First-principles data

| formula | case | functional | remark | core-level In 3d5/2 binding energy (from the vacuum level of the adsorbate-free surface, calibrated to one measured line) [eV] |
|---|---|---|---|---|
| pristine bixbyite-type In₂O₃(111) | surface In atom (bonded to 5 O, and to Cl of the adsorbate; 0.9 Å below the adsorbate-free surface's top heavy atom; one of 2 alike) beside reacted HCl (split into Cl (on In) and H (on O)), coverage 0.56 per nm² | r²SCAN ΔSCF on r²SCAN+rVV10 geometries | its lab check passed, but had no case like this; its calibration, in a metal, may not carry over; other products may be lower | 449.60 |